DFT results

Na2HgTe2 (sodium mercury telluride) (Ibam)
functional: r2SCAN+rVV10
mass that the first step takes up as O2: 9.6 %